DFT results

According to Boltzmann transport at a constant relaxation time (r2SCAN's bands fitted to HSE06's, with spin-orbit coupling), Rh3IrP4Te4 (R3) (temperature: 600, bands: hse06, doping: 21) has a Seebeck coefficient with 10²¹ electrons per cm³ at 600 K from the bands alone of -124 μV/K, a conductivity mass with 10²¹ electrons per cm³ at 600 K of 1.23 mₑ, a complexity factor with 10²¹ electrons per cm³ at 600 K of 2.6, a peak power factor with electrons at 600 K for 10 fs of 35.3 μW/(cm K²), a peak power factor with electrons at 600 K for 10 fs along the best axis of 38.2 μW/(cm K²) and a ratio of the best axis's peak power factor with electrons at 600 K to the worst axis's at that doping of 1.3.